DFT results

Formula	Case	Functional	Remark	Result
a-InGaZnO (In:Ga:Zn = 2:1:2)	Zn atom (bonded to 4 O; 2.62 Å from the defect) at interstitial H (charge -1; as a hydroxyl; nearest metals In at 2.6 Å, Zn at 2.6 Å, Zn at 2.6 Å, In at 2.7 Å and In at 2.8 Å)	LAK on r2SCAN geometries	such values missed their lab check; a learned potential made the glass; it may ionize in a larger cell; metals trap two of the electrons, and in HSE06 such forms are almost never as stable as charge +1	quadrupole coupling C_Q of ⁶⁷Zn 28.3 MHz
reaction Co(iPr-dad)2* → Co(iPr-dad)* + iPr-dad* on Co/Si-terminated CoSi(100) precovered with 5.1 Cl per nm²	1.56 nm² cell, iPr-dad: 1,4-diisopropyl-1,4-diazabutadiene	harmonic transition-state theory on r2SCAN+rVV10//rev-vdW-DF2	the same calculation in rev-vdW-DF2 missed its lab check on clean surfaces' barriers; the energy of spin polarization is rev-vdW-DF2's; the barrier may be far too high, as the path may not begin at the reactant's lowest pose; the surface itself rearranges; the layer rearranges into a higher form than its reference, and a lower one may exist; a lower path may have been missed; DFT didn't follow the whole path; the slab's lower magnetic state isn't used; may be too fast, as any rise to the separated fragments isn't counted; may be off by tenths of an eV, from the treatment of spin	log10 of the forward rate constant in s⁻¹ (200 °C) -15.4; log10 of the forward rate constant in s⁻¹ (300 °C) -10.6; log10 of the forward rate constant in s⁻¹ (400 °C) -7.2
hydroxylated rutile SnO2(110), with 4.7 terminal OH and 4.7 bridging OH per nm²	ordered monolayer of the aminosilane C14H16F17NSi (O-H* + R-SiMe2(NMe2) → O-SiMe2R* + HNMe2, R = 1H,1H,2H,2H-perfluorodecyl), areal density 2.33 nm⁻², 1-molecule supercell	BEEF-vdW on rev-vdW-DF2 geometries	not checked against measurements; sensitive to the slab's thickness	reaction energy per molecule (from the uncoated surface and the gas, negative if favourable) -1.37 eV
(0001) face of β-Si3N4 bearing 6.0 NH2 and 6.0 NH per 100 Å²	reaction N-H* + Ta(OEt)5 → N-Ta(OEt)4* + EtOH (first ligand exchange), slab area 1.50 nm² per cell	RPBE//r2SCAN+rVV10	r2SCAN+rVV10 missed its lab check on barriers	activation barrier (from the adsorbed state) 0.71 eV; transition-state energy (relative to the separated reactants) 1.51 eV; reverse barrier (from the adsorbed products) 0.21 eV; overall barrier (largest rise from any state to a later one, desorption included) 1.51 eV